DFT results

PbAl2S4 [Cccm]
functional: r2SCAN
average Bader charge of Pb: 1.22 e
average Bader charge of Al: 2.35 e
average Bader charge of S: -1.48 e

CaAu3Bi [No. 63]
functional: r2SCAN
average Bader charge of Ca: 1.49 e
average Bader charge of Au: -0.68 e
average Bader charge of Bi: 0.54 e

RbAgThTe3 [Cmcm]
functional: r2SCAN+rVV10
average Bader charge of Rb: 0.80 e
average Bader charge of Ag: 0.00 e
average Bader charge of Th: 2.05 e
average Bader charge of Te: -0.95 e

TlCu6O8Br [No. 225]
functional: r2SCAN
average Bader charge of Tl: 1.69 e
average Bader charge of Cu: 1.20 e
average Bader charge of Br: -0.70 e
average Bader charge of O: -1.03 e

FrTiVF6 [No. 74]
functional: r2SCAN+U
average Bader charge of Fr: 0.96 e
average Bader charge of Ti: 2.19 e
average Bader charge of V: 1.65 e
average Bader charge of F: -0.80 e

Sc6Si2BiSe3 [No. 12]
functional: r2SCAN
average Bader charge of Sc: 1.61 e
average Bader charge of Si: -1.94 e
average Bader charge of Bi: -1.47 e
average Bader charge of Se: -1.43 e

NaPb2ICl4 [No. 12]
functional: r2SCAN+rVV10
average Bader charge of Na: 0.89 e
average Bader charge of Pb: 1.28 e
average Bader charge of I: -0.54 e
average Bader charge of Cl: -0.73 e

SrAgZn2 [No. 160]
functional: r2SCAN
average Bader charge of Sr: 1.38 e
average Bader charge of Ag: -0.80 e
average Bader charge of Zn: -0.29 e

C11H9F2NO2 [No. 2]
functional: r2SCAN+rVV10
average Bader charge of C: 0.36 e
average Bader charge of H: 0.13 e
average Bader charge of O: -1.19 e
average Bader charge of N: -1.35 e
average Bader charge of F: -0.68 e

V6GaSb [Pm-3]
functional: r2SCAN
average Bader charge of V: 0.42 e
average Bader charge of Ga: -1.06 e
average Bader charge of Sb: -1.43 e

Ca3BiN [No. 194]
functional: r2SCAN+rVV10
average Bader charge of Ca: 1.36 e
average Bader charge of Bi: -2.11 e
average Bader charge of N: -1.96 e

CaAg2Zn2 [No. 139]
functional: r2SCAN
average Bader charge of Ca: 1.43 e
average Bader charge of Ag: -0.65 e
average Bader charge of Zn: -0.06 e

Mn4Ni5Si3 [Amm2]
functional: r2SCAN
average Bader charge of Mn: 0.75 e
average Bader charge of Ni: -0.58 e
average Bader charge of Si: -0.03 e

C22H16N6O10Zn [No. 2]
functional: r2SCAN+rVV10
average Bader charge of Zn: 1.37 e
average Bader charge of C: 0.30 e
average Bader charge of O: -0.83 e
average Bader charge of N: -0.60 e
average Bader charge of H: 0.25 e

ScRh4ZnAl2 [No. 123]
functional: r2SCAN
average Bader charge of Sc: 1.58 e
average Bader charge of Rh: -1.43 e
average Bader charge of Zn: 0.44 e
average Bader charge of Al: 1.84 e

K2PuHfTe4 [P2/m]
functional: r2SCAN+rVV10
average Bader charge of K: 0.78 e
average Bader charge of Pu: 1.47 e
average Bader charge of Hf: 1.79 e
average Bader charge of Te: -1.21 e